Simulation summary

solution-phase reaction SiF(NHSiH3)3 + NH3 → SiH3(NH2) + SiF(NH2)(NHSiH3)2 (solvent: water), 1 mol dm⁻³ in pure water, undissociated forms, no explicit solvent; PBE0-D3(BJ)/SMD//B3LYP-D4 (remark: checked against only a few measurements); reaction Gibbs energy ΔrG at 25 °C 10.0 kJ/mol